Calculated properties

When Pd3Hf [Pm-3m] is calculated with r²SCAN, the DOS within ~0.4 eV of E_F is 0.393 states/eV per atom and the largest normal-mode wavenumber at the simulation cell's Brillouin-zone center is 213.0 1/cm.

We ran r²SCAN on Ti3NbPdPt [I4/mmm] and found that its DOS within ~0.4 eV of E_F is 1.096 states/eV per atom and its largest normal-mode wavenumber at the simulation cell's Brillouin-zone center is 284.4 1/cm.

We ran HSE on Ga2SbTe4 [I4/m] and found that its DOS within ~0.4 eV of E_F is 0.456 states/eV per atom.

When InCdTi10 [C2/m] (uniaxial [100] strain of -2%) is calculated with r²SCAN, the DOS within ~0.4 eV of E_F is 1.233 states/eV per atom, the energy relative to the unstrained structure is 1.524 meV atom⁻¹ and the uniaxial stress σ (positive in tension) is -1.194 GPa.

We ran optB88-vdW on Ag2PdY3 [P4/mmm] and found that its DOS within ~0.4 eV of E_F is 0.777 states/eV per atom.

We ran r2SCAN+rVV10 on Ba3Sc2O7 [I4/mmm] and found that its DOS within ~0.4 eV of E_F is 0.936 states/eV per atom.

When Hf3Co6Al2In [Immm] is calculated with GGA-PBEsol, the DOS within ~0.4 eV of E_F is 0.563 states/eV per atom, the DOS spin polarization near E_F is 29.40 %, the Voigt–Reuss–Hill shear modulus is 91.89 GPa, the polycrystalline Young's modulus (Hill) is 236.0 GPa, the largest normal-mode wavenumber at the simulation cell's Brillouin-zone center is 308.9 1/cm and the largest local magnetic moment (spin contribution) is 0.590 Bohr magnetons.

We ran DFT-LDA on KS8 [I-4m2] and found that its DOS within ~0.4 eV of E_F is 0.380 states/eV per atom.